Simulation summary

| crystal | symmetry | functional | second-order elastic constant C<sub>33</sub> [GPa] | second-order elastic constant C<sub>44</sub> [GPa] | Voigt-Reuss-Hill Poisson ratio ν<sub>VRH</sub> | hardness (Vickers, empirical estimate) [GPa] | longitudinal sound speed in the polycrystalline material [km/s] | v<sub>t</sub> (polycrystal) [km/s] |
|---|---|---|---|---|---|---|---|---|
| trigonal InBPSb | P3m1 | GGA-PBEsol | 206.7 | 33.75 | 0.245 | 7.170 | 5.105 | 2.966 |